Calculated properties

* ordered Sn$_{0.3}$Ge$_{0.6}$Si$_{0.1}$ (Cm), point defect Al$_{\mathrm{Sn}}$ (site 1 of 3), 1 in 9: DFT (PBEsol) ΔE$_{sub}$ 0.16 eV
* TiSn$_{3}$S$_{2}$Se$_{6}$ (P3m1), point defect Al$_{\mathrm{Ti}}$, 1 in 4: MACE-MPA-0+D3(BJ) (machine-learned potential) ΔE$_{sub}$ 1.40 eV
* CaPt$_{4}$Si$_{2}$ (P4$_{2}$/mnm), point defect Na$_{\mathrm{Ca}}$, 1 in 4: SCAN (remark: doubtful: it includes the strain energy of another functional's geometry) ΔE$_{sub}$ 1.65 eV
* CuPtF$_{6}$ (R-3), point defect Bi$_{\mathrm{Pt}}$, 1 in 4: r2SCAN+D3(BJ)-ATM (remark: doubtful: it includes the strain energy of another functional's geometry) ΔE$_{sub}$ -4.22 eV
* V$_{4}$MnAl (P4/mmm), point defect Zr$_{\mathrm{V}}$ (next to 4 Al, 1 Mn and 9 V), 1 in 16: r2SCAN meta-GGA ΔE$_{sub}$ 0.55 eV
* stannite-type Cu$_{2}$CdGeTe$_{4}$, point defect Pt$_{\mathrm{Cd}}$, 1 in 4: HSE06 hybrid DFT (remark: doubtful: it includes the strain energy of another functional's geometry) ΔE$_{sub}$ 1.49 eV
* Sn$_{6}$S$_{2}$SeTe$_{3}$ (C2/m), point defect P$_{\mathrm{Te}}$ (site 2 of 2), 1 in 9: DFT (PBEsol) ΔE$_{sub}$ 0.65 eV
* Cr3Si-type triniobium aluminide, point defect Au$_{\mathrm{Nb}}$, 1 in 24: HSE06 hybrid DFT ΔE$_{sub}$ -0.94 eV